Simulation summary

Formula	Symmetry	System	Theory	Result
GdNiSb2(112) slab	P4/nmm, No. 129	-	RPBE	ΔE_CH3* (RPBE) 0.30 eV; RPBE adsorption energy of C 3.37 eV
GaIrSn(111) slab	F-43m, No. 216	-	RPBE	ΔE_CH3* (RPBE) 0.84 eV
EuPt2Si2(001) slab	P4/nmm, No. 129	-	RPBE	ΔE_CH3* (RPBE) 0.23 eV; RPBE adsorption energy of C 3.54 eV; RPBE adsorption energy of C relative to that of CH3 3.32 eV
Nd2Rh2CuGe3	Amm2	(001) surface	RPBE	ΔE_CH3* (RPBE) 0.72 eV; RPBE adsorption energy of C 3.13 eV; RPBE adsorption energy of C relative to that of CH3 2.40 eV
CoErGe2(110) slab	Cmcm, No. 63	-	RPBE	ΔE_CH3* (RPBE) 0.54 eV; RPBE adsorption energy of C 2.20 eV; RPBE adsorption energy of C relative to that of CH3 1.67 eV
Pt2SnTm(10-12) slab	P63/mmc, No. 194	-	RPBE	ΔE_CH3* (RPBE) 0.76 eV; RPBE adsorption energy of C 3.10 eV; RPBE adsorption energy of C relative to that of CH3 2.34 eV
BPt2(110) slab	Pnnm, No. 58	-	RPBE	ΔE_CH3* (RPBE) 0.42 eV
La4P9Rh8(110) slab	Cmcm, No. 63	-	RPBE	ΔE_CH3* (RPBE) 0.28 eV; RPBE adsorption energy of C 2.69 eV; RPBE adsorption energy of C relative to that of CH3 2.41 eV